FeIrBr6 (space group P-31c) was studied in r2SCAN+U+rVV10, where its maximum local magnetic moment equals 3.98 μ_B, its net magnetization equals 0.00 T and its energy gain of the FM state over the most stable alternative spin configuration equals -9 meV per magnetic atom.